Calculations on PH3 adsorbed on bare RuO2(110) (coverage 0.85 per nm², intact) with rev-vdW-DF2 (remark: the same calculation in r2SCAN+rVV10 missed its lab check; at best metastable, as a reacted form is lower in r2SCAN+rVV10) yield an adsorption energy (negative if bound) of -1.59 eV. Calculations on AlH(N(CH3)2)2 adsorbed on Al/Ru-terminated RuAl(110) with RPBE//rev-vdW-DF2 (remark: the same calculation in rev-vdW-DF2 missed its lab check) yield an adsorption energy (negative if bound) of -1.77 eV and a formation energy (against Al(s), CH4(g), NH3(g) and H2(g)) of 2.78 eV.